Simulation summary

When a pair made of oxygen-site carbon and hafnium-site gallium in ordered Hf0.5Zr0.5O2 (space group Pc, #7) (polar orthorhombic phase, Hf and Zr in alternate (001) planes, charge -3, on the O site with 2 Hf at 2.12 to 2.24 Å and 2 Zr at 2.15 to 2.26 Å, atom: Zr with 6 O at 2.11 to 2.30 Å and 1 C at 2.15 Å, 2.2 Å from the defect) is calculated with r2SCAN meta-GGA, the Bader charge of Zr (ground state) is 2.48 e and the change in the Bader charge of Zr (from the perfect crystal) is -0.20 e.
We ran r2SCAN meta-GGA on silicon-site niobium in pentatitanium trisilicide (Ti5Si3) (space group P63/mcm, #193) (chemical potentials bounded by the elemental phases or spontaneous vacancy formation, competing compounds not considered) (remark: not checked against measurements) and found that its solution energy (Ti-rich, Nb from bulk Nb) is 1.47 eV and its solution energy (Si-rich, Nb from bulk Nb) is 3.64 eV.
We ran HSE06 on r²SCAN geometries on an O atom (bonded to 1 In and 2 Zn; 1.98 Å from the defect) at interstitial H (charge -1; as a hydroxyl; nearest metals Zn at 2.5 Å, In at 2.6 Å, In at 2.8 Å, Zn at 2.8 Å and In at 3.5 Å) in a-InZnO (In:Zn = 1:1) (remark: such values missed their lab check; a learned potential made the glass; it may ionize in a larger cell; metals trap two of the electrons, and in HSE06 such forms are almost never as stable as charge +1; includes a lasting rearrangement of the glass) and found that its quadrupole coupling C_Q of ¹⁷O is 3.50 MHz.
When SiH2(NHtBu)2 adsorbed on Ge(100)-(2×1), with one OH and one H on each dimer, and every OH on the same side of the row (coverage 0.39 per nm², reacted: split into SiC8H22N2O (with OH from the surface, unbound) and H (on Ge), 1 Si-H bond opened) is calculated with ωB97M-V//r²SCAN+rVV10 (remark: not checked against measurements; other products may be lower), the reactive adsorption energy from the gas (negative if exothermic) is -1.72 eV.
When Si–N bond cleavage in the silicon nitride cluster model Si(OH)2F-NHSiH3 by HF with HCl in aqueous solution (3 extra explicit H2O, [preassociated etchant] = 1 M, associative mechanism) is calculated with DLPNO-CCSD(T)/CBS//B3LYP-D4 plus ωB97M-V/SMD solvation (remark: this method missed its lab check; ωB97M-V's Si-N barriers are far below those from measured etch rates), the Gibbs energy barrier at 25 °C (largest rise from the reactants or any minimum reached first) is 32.2 kJ/mol and the log10 of the Eyring rate per bond in s⁻¹ (25 °C, 1 mol/L of preassociated etchant) is 7.1.
When the gas-phase dissociative ionization e⁻ + NiCl2(SMe2) → NiCl2⁺ + Me2S + 2 e⁻ is calculated with CCSD(T)//ωB97X-D3(BJ) (remark: not checked against measurements; a ground state's spin is unsure), the thermochemical threshold energy at 0 K is 12.69 eV.
We ran rev-vdW-DF2 on Rh(cod)Cp adsorbed on Rh(211) precovered with 1.1 (Cp) per nm² (1.78 nm² cell, cod: 1,5-cyclooctadiene) (remark: this method missed its lab check on clean surfaces) and found that its formation energy (against Rh(cod)Cp(g)) is -2.67 eV and its change in adsorption energy from the clean surface (positive if weaker) is 0.50 eV.
We ran HSE06 hybrid DFT on an N vacancy near the SiO2/polar-GaN interfaces (3.2 Å into the GaN from interface 2 (N-face (000-1) GaN against SiO2), site bonded to 4 Ga) (remark: one site in one model) and found that its net spin moment (charge state +3) is 0.00 μB and its shortest distance across the vacancy, Ga-Ga (charge state +3) is 3.77 Å.